We ran r2SCAN+U on a random alloy of Fe0.5Al0.5F3 in R-3c and found that its mean sizes of spin moments in atomic spheres (Fe) is 4.08 μB.
When a statistically disordered mixed crystal of Mg$_{0.333}$Ni$_{0.667}$Ta$_2$O$_6$ in P4$_2$/mnm, tetragonal is calculated with r2SCAN+U, the mean sizes of spin moments in atomic spheres (Ni) is 1.71 μB.
We ran r2SCAN meta-GGA on a statistically disordered mixed crystal of Cr$_{0.062}$Zr$_{0.938}$O$_2$ in P2$_1$/c, monoclinic and found that its mean sizes of spin moments in atomic spheres (Cr) is 1.67 μB.
When a random alloy of CaV0.75Ti0.25O3 in Pnma is calculated with r2SCAN+U, the mean sizes of spin moments in atomic spheres (V) is 0.75 μB.
When a statistically disordered mixed crystal of Mn$_{0.25}$Zn$_{0.75}$S in F$\bar{4}$3m, cubic is calculated with r2SCAN meta-GGA, the mean sizes of spin moments in atomic spheres (Mn) is 4.15 μB.
When a statistically disordered mixed crystal of Zn$_{0.75}$Fe$_{0.25}$Ta$_2$O$_6$ in P4$_2$/mnm, tetragonal is calculated with r2SCAN+U, the mean sizes of spin moments in atomic spheres (Fe) is 3.48 μB.
When a statistically disordered mixed crystal of Lu$_2$Ru$_{1.5}$Sn$_{0.5}$O$_7$ in Fd$\bar{3}$m, cubic is calculated with r2SCAN meta-GGA, the mean sizes of spin moments in atomic spheres (Ru) is 1.19 μB.
When a statistically disordered mixed crystal of Cu$_{0.375}$Zn$_{0.625}$O in P6$_3$mc, hexagonal is calculated with r2SCAN meta-GGA, the mean sizes of spin moments in atomic spheres (Cu) is 0.64 μB and the mean sizes of spin moments in atomic spheres (O) is 0.13 μB.
When a statistically disordered mixed crystal of Mo$_{0.062}$Sc$_{0.938}$N in Fm$\bar{3}$m, cubic is calculated with r2SCAN meta-GGA, the mean sizes of spin moments in atomic spheres (Mo) is 0.69 μB.
We ran r2SCAN meta-GGA on a random alloy of La0.75Mg0.25CoGe in P4/nmm and found that its mean sizes of spin moments in atomic spheres (Co) is 1.29 μB.
We ran r2SCAN meta-GGA on a statistically disordered mixed crystal of Co$_2$Mn$_{0.5}$Hf$_{0.5}$Sn in Fm$\bar{3}$m, cubic and found that its mean sizes of spin moments in atomic spheres (Co) is 1.08 μB, its mean sizes of spin moments in atomic spheres (Hf) is 0.18 μB and its mean sizes of spin moments in atomic spheres (Mn) is 3.57 μB.
When a random alloy of Fe0.25Mn0.75Pt in P4/mmm is calculated with r2SCAN meta-GGA (remark: One of its two starts of the spins gave no result, and may have been far lower, so its energies are only upper limits), the mean sizes of spin moments in atomic spheres (Mn) is 4.06 μB, the mean sizes of spin moments in atomic spheres (Fe) is 3.38 μB and the mean sizes of spin moments in atomic spheres (Pt) is 0.41 μB.
When a statistically disordered mixed crystal of Mg$_{0.786}$Mn$_{0.214}$V$_2$O$_6$ in C2/m, monoclinic is calculated with r2SCAN+U, the mean sizes of spin moments in atomic spheres (Mn) is 4.09 μB.
We ran r2SCAN+rVV10 on a statistically disordered mixed crystal of Ni$_{0.25}$As$_{1.75}$Se$_3$ in P2$_1$/c, monoclinic and found that its mean sizes of spin moments in atomic spheres (Ni) is 0.78 μB.
When a statistically disordered mixed crystal of LaGa$_{0.625}$Ti$_{0.375}$O$_3$ in Pnma, orthorhombic is calculated with r2SCAN+U, the mean sizes of spin moments in atomic spheres (Ti) is 0.65 μB.
When a statistically disordered mixed crystal of Co$_{0.746}$Ni$_{0.254}$ in Fm$\bar{3}$m, cubic is calculated with r2SCAN meta-GGA, the mean sizes of spin moments in atomic spheres (Co) is 1.96 μB and the mean sizes of spin moments in atomic spheres (Ni) is 0.74 μB.